DFT results

At the r2SCAN+rVV10 level, the reaction O-H* + TiF4 → O-TiF3* + HF (first ligand exchange) on hydroxylated α-Al2O3(0001) with 15.3 bridging OH per nm² (1.37 nm² surface cell) shows a final-state Ti–O bond length (new bond) of 1.87 Å. According to r2SCAN+rVV10, the reaction O-H* + TiCp(NMe2)3 → O-Ti(C5H5)(NMe2)2* + HNMe2 (first ligand exchange) on SiO2(101) (α-cristobalite, 4.9 single silanols/nm²) (1.63 nm² surface cell) has a final-state Ti–O bond length (new bond) of 1.94 Å. According to r2SCAN+rVV10, the reaction O-H* + TiCl4 → O-TiCl3* + HCl (first ligand exchange) on a-HfO2 (6.7 OH/nm²) (1.19 nm² surface cell) (remark: one patch of a glass that a learned potential made) has a final-state Ti–O bond length (new bond) of 1.70 Å.